Calculated properties

## pristine Si(100) in the p(2×2) asymmetric-dimer structure, one impact of a neutral 25 eV Kr atom, θ_i = 0° from the normal, aim point 0.1 Å off the topmost Si, impact parameter b = 0.10 Å (top Si) and 1.82 Å (Si, 1.4 Å deep), T_slab = 0 K
r2SCAN results
remark: not checked against measurements; not converged with the k-mesh; one trajectory, not a mean
lasting energy change (of the relaxed slab and whatever left it, at rest, over the untouched slab and the free projectile): 3.80 eV